First-principles data

optB86b-vdW on r2SCAN geometries gives Mg solute in WSi2 (tungsten silicide) (I4/mmm) (chemical potentials bounded by the elemental phases or spontaneous vacancy formation, competing compounds not considered) (remark: not checked against measurements; may not be converged with the cell's size; this route is in doubt) an equilibrium interstitial diffusion activation energy Q in the W-rich limit, measured from its lowest-energy site of 8.17 eV and an equilibrium interstitial diffusion activation energy Q in the Si-rich limit, measured from its lowest-energy site of 7.71 eV.
optB86b-vdW on r2SCAN geometries gives dissolved In in NiSi (Pnma) (rich limits set by the pure elements or spontaneous vacancies, ignoring other compounds) (remark: not checked against measurements) an equilibrium interstitial diffusion activation energy Q in the Ni-rich limit, measured from its lowest-energy site of 5.23 eV and an equilibrium interstitial diffusion activation energy Q in the Si-rich limit, measured from its lowest-energy site of 4.25 eV.